DFT results

a-Si3N4 with an areal density of 4.3 per nm² for NH2 and 4.3 per nm² for NH, reaction N-H* + Ru(EtCp)(NC4H4) → N-Ru(EtCp)* + pyrrole (Ru(EtCp)(NC4H4) = (ethylcyclopentadienyl)(pyrrolyl)ruthenium) at a full inhibitor layer of acetic acid (bound by AcOH + NH2* → C2H3O2* + NH3; 4.3 per nm²), less one molecule per cell,, at a gas pressure of 10 Pa, in a 1.16 nm² simulation cell by transition-state theory on rev-vdW-DF2//r2SCAN+rVV10 (remark: not checked against measurements; its edge-sharing tetrahedra may be unusually reactive; one patch of a glass that a learned potential made; the slab has a lower form; with estimated vibrations) => lg(r_net / s⁻¹) per site, competing pathways excluded, T = 150 °C -20.5, lg(r_net / s⁻¹) per site, competing pathways excluded, T = 250 °C -15.9, lg(r_net / s⁻¹) per site, competing pathways excluded, T = 350 °C -12.7